Computed values

Crystal; Case; Theory; Remark; Result
Ge(100)-2×1:H, with a single H on every dimer atom; reaction Ge-H* + SiH3Cl → Ge-SiH3* + HCl, in-plane cell area 1.28 nm², pressure of the gas 10 Pa; transition-state theory on HSE06-D3(BJ)//r2SCAN+rVV10; "r2SCAN+rVV10 missed its lab check on sticking probabilities; with estimated vibrations"; "log10 of the net turnover frequency in s⁻¹ at 150 °C, neglecting competing reactions -14.3; log10 of the net turnover frequency in s⁻¹ at 250 °C, neglecting competing reactions -11.2; log10 of the net turnover frequency in s⁻¹ at 350 °C, neglecting competing reactions -9.1; log10 of the net turnover frequency in s⁻¹ at 450 °C, neglecting competing reactions -7.5"
amorphous HfO2 with 6.7 OH per nm²; reaction pyrrole → NC4H4* + H* (by N-H scission), 1.19 nm² cell, gas at 10 Pa; transition-state theory on rev-vdW-DF2//r2SCAN+rVV10; "this method missed its lab check on sticking probabilities; a higher saddle may lie on the way; an approximate top, which may be no true saddle; one patch of a glass that a learned potential made; the product can fall back, so it assumes a further step that takes 1 s; with estimated vibrations"; "log10 of the net turnover frequency in s⁻¹ at 150 °C, neglecting competing reactions -7.2; log10 of the net turnover frequency in s⁻¹ at 250 °C, neglecting competing reactions -8.3; log10 of the net turnover frequency in s⁻¹ at 350 °C, neglecting competing reactions -9.0; log10 of the net turnover frequency in s⁻¹ at 450 °C, neglecting competing reactions -9.5"
bare tungsten(110); "reaction [C2H3O2]* + Hf(NEtMe)4 → NEtMe* + [C2H3O2]Hf(NEtMe)3* (Hf(NEtMe)4 = tetrakis(ethylmethylamido)hafnium) at a full inhibitor layer of acetic acid (bound by AcOH → C2H3O2* + ½ H2; 7.4 per nm²), in-plane cell area 1.48 nm², pressure of the gas 10 Pa"; transition-state theory on rev-vdW-DF2//r2SCAN+rVV10; "not checked against measurements; a surface atom is drawn up, over an unknown barrier; from a constrained structure, not a true saddle; the final products' energy is unknown; with estimated vibrations"; "log10 of the net turnover frequency in s⁻¹ at 150 °C, neglecting competing reactions -98.4; log10 of the net turnover frequency in s⁻¹ at 250 °C, neglecting competing reactions -81.0; log10 of the net turnover frequency in s⁻¹ at 350 °C, neglecting competing reactions -69.1"
amorphous Ta₂O₅ surface with an OH density of 4.7 nm⁻²; "reaction Ru(tmm)(CO)3 → Ru(tmm)(CO)2* + CO (Ru(tmm)(CO)3 = tricarbonyl(trimethylenemethane)ruthenium) at a full inhibitor layer of acetic acid (bound by AcOH + OH* → C2H3O2* + H2O; 3.9 per nm²), less one molecule per cell,, in-plane cell area 1.27 nm², pressure of the gas 10 Pa"; transition-state theory on r2SCAN+rVV10; "not checked against measurements; from a constrained structure, not a true saddle; one patch of a glass that a learned potential made; other bonds change too; the slab has a lower form; with estimated vibrations"; "log10 of the net turnover frequency in s⁻¹ at 150 °C, neglecting competing reactions -12.3; log10 of the net turnover frequency in s⁻¹ at 250 °C, neglecting competing reactions -10.1; log10 of the net turnover frequency in s⁻¹ at 350 °C, neglecting competing reactions -8.6"
H-terminated Si(110) (one H per top-layer Si atom); reaction Si-H* + PCl3 → Si-Cl* + PHCl2, in-plane cell area 1.25 nm², pressure of the gas 10 Pa; transition-state theory on optB88-vdW//r2SCAN+rVV10; r2SCAN+rVV10 missed its lab check on sticking probabilities; "log10 of the net turnover frequency in s⁻¹ at 150 °C, neglecting competing reactions -17.5; log10 of the net turnover frequency in s⁻¹ at 250 °C, neglecting competing reactions -14.1; log10 of the net turnover frequency in s⁻¹ at 350 °C, neglecting competing reactions -11.8; log10 of the net turnover frequency in s⁻¹ at 450 °C, neglecting competing reactions -10.1"
bare molybdenum(110); "reaction C5H7N2* + H2 → IMe + H* at a full inhibitor layer of 1,3-dimethylimidazol-2-ylidene (bound by IMe → C5H7N2* + ½ H2; 2.6 per nm²), in-plane cell area 1.54 nm², pressure of the gas 10 Pa"; transition-state theory on r2SCAN+rVV10; "this method missed its lab check on layers' densities and losses; a lower path may exist; the loss may only thin the layer; the saddle may be that of another motion"; "log10 of the net turnover frequency in s⁻¹ at 150 °C, neglecting competing reactions -22.2; log10 of the net turnover frequency in s⁻¹ at 250 °C, neglecting competing reactions -14.0; log10 of the net turnover frequency in s⁻¹ at 350 °C, neglecting competing reactions -9.0; log10 of the net turnover frequency in s⁻¹ at 450 °C, neglecting competing reactions -6.3"
amorphous Al₂O₃ surface with an OH density of 7.2 nm⁻²; reaction O-H* + SiMe2Cl2 → O-SiMe2Cl* + HCl (SiMe2Cl2 = dichlorodimethylsilane), in-plane cell area 1.11 nm², pressure of the gas 10 Pa; transition-state theory on optB88-vdW//r2SCAN+rVV10; "r2SCAN+rVV10 missed its lab check on sticking probabilities; one patch of a glass that a learned potential made; the adsorbed product is no minimum; the slab has a lower form"; "log10 of the net turnover frequency in s⁻¹ at 150 °C, neglecting competing reactions 4.4; log10 of the net turnover frequency in s⁻¹ at 250 °C, neglecting competing reactions 4.3; log10 of the net turnover frequency in s⁻¹ at 350 °C, neglecting competing reactions 4.3; log10 of the net turnover frequency in s⁻¹ at 450 °C, neglecting competing reactions 4.2"
amorphous Si3N4 with 4.3 NH2 and 4.3 NH per nm²; "reaction Ru(PhEt)(Et-chd) → Ru(PhEt)* + Et-chd (Ru(PhEt)(Et-chd) = (1-ethyl-1,4-cyclohexadiene)(ethylbenzene)ruthenium) at a full inhibitor layer of acetylacetone (enol) (bound by Hacac + NH2* → C5H7O2* + NH3; 3.4 per nm²), less one molecule per cell,, 1.16 nm² cell, gas at 10 Pa"; transition-state theory on rev-vdW-DF2//r2SCAN+rVV10; "not checked against measurements; from a constrained structure, not a true saddle; its edge-sharing tetrahedra may be unusually reactive; one patch of a glass that a learned potential made; the slab has a lower form; with estimated vibrations"; "log10 of the net turnover frequency in s⁻¹ at 150 °C, neglecting competing reactions -22.3; log10 of the net turnover frequency in s⁻¹ at 250 °C, neglecting competing reactions -17.0; log10 of the net turnover frequency in s⁻¹ at 350 °C, neglecting competing reactions -13.5"
bare cobalt(0001); "reaction MoO2Cl2 → MoOCl2* + O* at a full inhibitor layer of ethanol (bound by EtOH → C2H5O* + ½ H2; 5.4 per nm²), less one molecule per cell,, in-plane cell area 1.47 nm², pressure of the gas 10 Pa"; transition-state theory on r2SCAN+rVV10; "not checked against measurements; no saddle was found; the product can fall back, so it assumes a further step that takes 1 s; the products lie above the transition state; the reference layer relaxed to a lower form; with estimated vibrations"; "log10 of the net turnover frequency in s⁻¹ at 250 °C, neglecting competing reactions -10.6; log10 of the net turnover frequency in s⁻¹ at 400 °C, neglecting competing reactions -8.3; log10 of the net turnover frequency in s⁻¹ at 550 °C, neglecting competing reactions -6.8"
clean TiN(100); "reaction [C2H5O]* + Hf(NMe2)4 → NMe2* + [C2H5O]Hf(NMe2)3 (Hf(NMe2)4 = tetrakis(dimethylamido)hafnium) at a full inhibitor layer of ethanol (bound by EtOH → C2H5O* + ½ H2; 6.7 per nm²), less one molecule per cell,, in-plane cell area 1.78 nm², pressure of the gas 10 Pa"; transition-state theory on rev-vdW-DF2//r2SCAN+rVV10; "not checked against measurements; other bonds change too; with estimated vibrations"; "log10 of the net turnover frequency in s⁻¹ at 150 °C, neglecting competing reactions -33.5; log10 of the net turnover frequency in s⁻¹ at 250 °C, neglecting competing reactions -28.5; log10 of the net turnover frequency in s⁻¹ at 350 °C, neglecting competing reactions -25.1"
bare copper(111); "reaction [C2H5S]* + Hf(NMe2)4 → NMe2* + [C2H5S]Hf(NMe2)3 (Hf(NMe2)4 = tetrakis(dimethylamido)hafnium) at a full inhibitor layer of ethanethiol (bound by EtSH → C2H5S* + ½ H2; 6.1 per nm²), less one molecule per cell,, in-plane cell area 1.48 nm², pressure of the gas 10 Pa"; transition-state theory on r2SCAN+rVV10; "not checked against measurements; from a constrained structure, not a true saddle; with estimated vibrations"; "log10 of the net turnover frequency in s⁻¹ at 150 °C, neglecting competing reactions -19.5; log10 of the net turnover frequency in s⁻¹ at 250 °C, neglecting competing reactions -16.8; log10 of the net turnover frequency in s⁻¹ at 350 °C, neglecting competing reactions -14.9"
bare Ru(0001); "reaction AlMe2(OiPr) → AlMe(OiPr)* + Me* (AlMe2(OiPr) = isopropoxodimethylaluminium) at a full inhibitor layer of butanethiol (bound by BuSH → C4H9S* + ½ H2; 5.7 per nm²), 1.57 nm² cell, gas at 10 Pa"; transition-state theory on rev-vdW-DF2//r2SCAN+rVV10; "not checked against measurements; an unconfirmed saddle; the inhibitors move aside, over an unknown barrier; the product can fall back, so it assumes a further step that takes 1 s; with estimated vibrations"; "log10 of the net turnover frequency in s⁻¹ at 150 °C, neglecting competing reactions -35.7; log10 of the net turnover frequency in s⁻¹ at 250 °C, neglecting competing reactions -31.9; log10 of the net turnover frequency in s⁻¹ at 350 °C, neglecting competing reactions -29.2"
amorphous SiO2 with 4.1 OH per nm²; "reaction [C2H2N3]* + Ru(EtCp)2 → EtCp* + [C2H2N3]Ru(EtCp) (Ru(EtCp)2 = bis(ethylcyclopentadienyl)ruthenium) at a full inhibitor layer of 1,2,4-triazole (bound by triazole + OH* → C2H2N3* + H2O; 3.4 per nm²), 1.45 nm² cell, gas at 10 Pa"; transition-state theory on optB88-vdW//r2SCAN+rVV10; "not checked against measurements; a higher saddle may lie on the way; from a constrained structure, not a true saddle; one patch of a glass that a learned potential made; the by-product is still bonded; the slab has a lower form; with estimated vibrations"; "log10 of the net turnover frequency in s⁻¹ at 150 °C, neglecting competing reactions -28.7; log10 of the net turnover frequency in s⁻¹ at 250 °C, neglecting competing reactions -23.9; log10 of the net turnover frequency in s⁻¹ at 350 °C, neglecting competing reactions -20.5"
a-MoO₃ surface (4.1 OH nm⁻²) representing the native oxide of molybdenum; "reaction Hacac → acac* + H* (by O-H scission; Hacac = acetylacetone (enol)), in-plane cell area 1.46 nm², pressure of the gas 10 Pa"; transition-state theory on r2SCAN+rVV10; "this method missed its lab check on sticking probabilities; a structure isn't fully relaxed; one patch of a glass that a learned potential made; the product can fall back, so it assumes a further step that takes 1 s; the product is barely a minimum; with estimated vibrations"; "log10 of the net turnover frequency in s⁻¹ at 150 °C, neglecting competing reactions -8.1; log10 of the net turnover frequency in s⁻¹ at 250 °C, neglecting competing reactions -9.3; log10 of the net turnover frequency in s⁻¹ at 350 °C, neglecting competing reactions -10.2; log10 of the net turnover frequency in s⁻¹ at 450 °C, neglecting competing reactions -10.7"
AlN(0001) surface (3/4 ML NH₂ + 1/4 ML NH₃ atop Al) bearing N-MoCl₄* formed from N-H* and MoCl₅ with release of HCl; reaction MoCl4* + H2 → MoHCl3* + HCl, in-plane cell area 1.00 nm², pressure of the gas 10 Pa; transition-state theory on HSE06-D3(BJ)//r2SCAN+rVV10; "not checked against measurements; the polar slab has an unscreened field; the precursor's own reaction is doubtful"; "log10 of the net turnover frequency in s⁻¹ at 150 °C, neglecting competing reactions -13.0; log10 of the net turnover frequency in s⁻¹ at 250 °C, neglecting competing reactions -9.9; log10 of the net turnover frequency in s⁻¹ at 350 °C, neglecting competing reactions -7.8; log10 of the net turnover frequency in s⁻¹ at 450 °C, neglecting competing reactions -6.3"
amorphous WO3 with 4.1 OH per nm² (a model of tungsten's native oxide); reaction OH* + aniline → NHPh* + H2O, 1.46 nm² cell, gas at 10 Pa; transition-state theory on HSE06-D3(BJ)//r2SCAN+rVV10; "r2SCAN+rVV10 missed its lab check on sticking probabilities; an upper limit; from a constrained structure, not a true saddle; one patch of a glass that a learned potential made; with estimated vibrations"; "log10 of the net turnover frequency in s⁻¹ at 150 °C, neglecting competing reactions -8.8; log10 of the net turnover frequency in s⁻¹ at 250 °C, neglecting competing reactions -7.3; log10 of the net turnover frequency in s⁻¹ at 350 °C, neglecting competing reactions -6.2; log10 of the net turnover frequency in s⁻¹ at 450 °C, neglecting competing reactions -5.4"
amorphous TiO₂ surface with an OH density of 4.1 nm⁻²; reaction O-H* + MoO2Cl2 → O-MoOCl2(OH)*, in-plane cell area 1.46 nm², pressure of the gas 10 Pa; transition-state theory on ωB97M-V//r2SCAN+rVV10; "r2SCAN+rVV10 missed its lab check on sticking probabilities; a lower path may exist; one patch of a glass that a learned potential made; the product can fall back, so it assumes a further step that takes 1 s; with estimated vibrations"; "log10 of the net turnover frequency in s⁻¹ at 150 °C, neglecting competing reactions -3.4; log10 of the net turnover frequency in s⁻¹ at 250 °C, neglecting competing reactions -3.3; log10 of the net turnover frequency in s⁻¹ at 350 °C, neglecting competing reactions -5.0; log10 of the net turnover frequency in s⁻¹ at 450 °C, neglecting competing reactions -6.2"
amorphous Si₂N₂O surface model with NH₂, OH and NH groups at respective areal densities of 1.7, 3.4 and 3.4 nm⁻²; "reaction O-[C3H9Si]* + MoO2Cl2 → O-MoOCl2(O[C3H9Si])* at a full inhibitor layer of (dimethylamino)trimethylsilane (bound by SiMe3(NMe2) + H* → SiC3H9* + C2H7N; 2.5 per nm²), in-plane cell area 1.18 nm², pressure of the gas 10 Pa"; transition-state theory on rev-vdW-DF2//r2SCAN+rVV10; "not checked against measurements; its edge-sharing tetrahedra may be unusually reactive; one patch of a glass that a learned potential made; the product can fall back, so it assumes a further step that takes 1 s; the slab has a lower form; with estimated vibrations"; "log10 of the net turnover frequency in s⁻¹ at 250 °C, neglecting competing reactions -15.7; log10 of the net turnover frequency in s⁻¹ at 400 °C, neglecting competing reactions -14.1; log10 of the net turnover frequency in s⁻¹ at 550 °C, neglecting competing reactions -14.2"